First-principles data

Crystal, Symmetry, System, Theory, Remark, Top optical phonon [cm⁻¹]
HgK2Se4Sn, "I-42m, #121", (001)-plane biaxial strain: +1.5%, r²SCAN, without LO-TO splitting, 237